First-principles data

Pb2SnSeTe2 in P-3m1 by LDA => calculated direct band gap 0.364 eV
In2AlAs3 in I-4m2 by PBE => calculated band gap 0.34 eV
ZrGeSiN4 in Cm by optB88-vdW => E_form -0.75 eV per atom
rocksalt lithium hydride, ε_biax = +1% in the (001) plane by GW (G0W0@PBE) => calculated direct band gap 4.829 eV